DFT results

With r²SCAN, we obtain for the (01-13) surface of 1T-LiTiS2 in P-3m1 a work function of 3.63 eV.

In experiments on VSi2 (P6222), the work function is 3.2 eV (298 K). Calculations on the orthorhombic vanadium disilicide (310) surface in F222, No. 22 with r²SCAN yield a work function of 4.30 eV.

Calculations on the tetragonal Sc$_{2}$TiPt$_{6}$Al$_{3}$ (103) surface in I4/mmm, No. 139 with r²SCAN yield a work function of 4.68 eV.

With r²SCAN, we obtain for the monoclinic Sr$_{2}$Pd$_{9}$Sb$_{3}$ (10$\bar{1}$) surface in C2/c, No. 15 a work function of 3.47 eV.